{"formula": "gaseous PtF3", "case": "name: platinum trifluoride", "xc": "ωB97M-V//ωB97X-D3(BJ)", "change in anion energy upon geometry optimization from the neutral structure [eV]": -0.31}
{"formula": "gaseous PtI", "case": "name: platinum monoiodide", "xc": "ωB97M-V//ωB97X-D3(BJ)", "change in anion energy upon geometry optimization from the neutral structure [eV]": 0.00}